First-principles data

Zr2Ti3NbN6 (P3m1), neutral Ti-on-Nb antisite, 48-atom cell | r²SCAN (remark: doubtful: the cells may differ in a second way, such as a distortion that only some of them made, so their differences needn't come from the stated change) | maximum change in position of a host atom 0.113 Å
NiCoGe₄ (No. 69), neutral interstitial Ge (Geᵢ), calculated in a cell of 24 atoms | r²SCAN (remark: doubtful: the result may have an error that comes from the set-up or the analysis) | maximum change in position of a host atom 2.207 Å
MoYRa₂O₆ (No. 225), neutral vacant O site (VO), calculated in a cell of 30 atoms | r²SCAN | maximum change in position of a host atom 0.084 Å
SbTeI (No. 12), neutral interstitial Sb (Sbᵢ), calculated in a cell of 36 atoms | r2SCAN+D3(BJ) | maximum change in position of a host atom 1.206 Å